the gas-phase dissociative electron attachment e⁻ + FeH(CO)4 → Fe(CO)4⁻ + H was studied in PBE0-D3(BJ)//ωB97X-D3(BJ) (remark: not checked against measurements), where its thermochemical threshold energy at 0 K equals 0.28 eV.

Within B2GP-PLYP-D3(BJ)//ωB97X-D3(BJ), the gas-phase ion-pair formation e⁻ + ZnMe(OAc) → Zn(OAc)⁺ + CH3⁻ + e⁻ (remark: not checked against measurements) is found to have a thermochemical threshold energy at 0 K of 11.08 eV.

Within r²SCAN-D4//ωB97X-D3(BJ), the I-loss channel forming ZnH⁻ in DEA to gaseous ZnHI (remark: not checked against measurements) is found to have a thermochemical threshold energy at 0 K of 2.66 eV.

the gas-phase dissociative ionization e⁻ + InMe(NEtMe) → InMe + NEtMe⁺ (rearranged) + 2 e⁻ was studied in PBE0-D3(BJ)//ωB97X-D3(BJ) (remark: not checked against measurements), where its thermochemical threshold energy at 0 K equals 6.30 eV.